Simulation summary

[MS-B86bl] Rh2SmSi2 (Fmmm, no. 69): DOS near EF (about ±0.4 eV) = 1.041 states/eV per atom, spin polarization near the Fermi level = 66.02 %
[hybrid DFT (HSE06)] Ag4LaBa3 (P4/mmm, no. 123): DOS near EF (about ±0.4 eV) = 0.745 states/eV per atom
[DFT (PBEsol)] InFe4Ti (F-43m, no. 216), neutral Fe-on-Ti antisite defect (Fe_Ti), 24-atom cell (remark: doubtful): DOS near EF (about ±0.4 eV) = 0.816 states/eV per atom, spin polarization near the Fermi level = 0.86 %, total magnetic moment per cell = 28.88 Bohr magnetons, maximum local spin moment = 2.734 Bohr magnetons
[r2SCAN+SOC] Ru6NbHf5 (Immm, no. 71): DOS near EF (about ±0.4 eV) = 0.452 states/eV per atom